Calculated properties

## TiSn2Se6 in R-3, no. 148
PBE+D3(BJ) results
mean density of states in a window of roughly ±0.2 eV centred on EF: 0.425 states/eV per atom

## InAl2P2As(11-20) surface in P3m1, no. 156, 8.0 Å thick layer
DFT-PBEsol results
nearest-neighbor distance averaged over all atoms: 2.395 Å
z_max − z_min of the slab's atomic positions: 7.103 Å
shortest interatomic distance: 2.322 Å

## BaLiAgGeSe4 in I-4, neutral Li interstitial, 32-atom cell
DFT (r2SCAN) results
maximum host-atom displacement: 2.013 Å

## AlGa3Te4, sheet
SCAN results
remark: doubtful: it includes the strain energy of another functional's geometry
formation enthalpy: -0.3 eV/atom

## alpha-Ta
DFT-PBE results
mean density of states in a window of roughly ±0.2 eV centred on EF: 1.307 states/eV per atom
average band velocity magnitude at EF: 6.098 10⁵ m/s

## SrCu2Ge2 in I4/mmm, no. 139, point defect V_{Cu}^{0}, relative to the pure elements, supercell of 25 atoms
DFT-PBE results
remark: doubtful: it includes the strain energy of another functional's geometry
defect formation enthalpy ΔHf: 0.8 eV

## Hf2RuNi(110) surface in Fm-3m, no. 225, 4.5 Å thick layer
DFT-PBE results
surface energy γ: 1.7 J/m²

## HgTe(100) surface in I-4m2, no. 119, 11.8 Å thick layer
DFT-PBE results
remark: doubtful: it includes the strain energy of another functional's geometry
surface energy γ: 0.0 J/m²

## stage-1 LiC6, point defect V_{Li}^{0}, 42-atom simulation cell, -3% equibiaxial strain parallel to (0001)
DFT-PBEsol results
mean density of states in a window of roughly ±0.4 eV centred on EF: 0.160 states/eV per atom

## PbSiC2(11-20) surface in R3m, no. 160, 8.5 Å thick layer
r2SCAN+D3(BJ) results
work function: 4.6 eV

## LuNbO4 in P2/c, no. 13
DFT (r2SCAN) results
average nearest-neighbor distance around Nb (CN = 6): 2.035 Å

## CO2(0001) surface in P3121, no. 152, 6.1 Å thick layer
PBE0@PBE results
E_vac − E_CBM: 2.9 eV

## Mg2SiO4 in Fd-3m
DFT (r2SCAN) results
isotropic aggregate VP: 10.18 km/s
aggregate shear-wave velocity VS: 6.063 km/s
Debye temperature ΘD from the average sound velocity: 949.6 K
lab value: longitudinal speed of sound 9.86 km/s (ringwoodite, 298 K, isotropic aggregate), transverse speed of sound 5.77 km/s (ringwoodite (γ), single crystal, isotropic aggregate average), Debye temperature 1019 K (spinel, calorimetric, from heat capacity at 350-700 K)

## MnCoSi in Pnma, no. 62
BLYP results
net magnetic moment μ: 1.1 Bohr magnetons per atom

## ordered Sc0.5Al0.5N in P3m1, no. 156, point defect Zr_{Sc}, 1/9 substitution
DFT-PBE results
a: 3.342 Å
unit-cell parameter c: 5.239 Å
⟨d⟩ from the doped site to its 4 NNs: 2.071 Å
lattice volume change on a per-atom basis: 0.688 %

## RhCoPt2(010) surface in C2/m, no. 12, 5.4 Å thick layer
DFT-PBEsol results
net magnetic moment μ: 0.9 Bohr magnetons per atom